Q: What does MACE-MPA-0+D3(BJ) (machine-learned potential) give for wurtzite indium antimonide (-1.6% (0001) biaxial strain)?
A: The elastic strain energy is 5.215 meV/atom and the average of the two in-plane principal stresses (tension taken as positive) is -1.529 GPa.

Q: What does GLLB-SC give for Hf2Sn2SeS7 (P1) (+1.5% (001) biaxial strain)?
A: The effective mass of electrons is 0.70 m_e.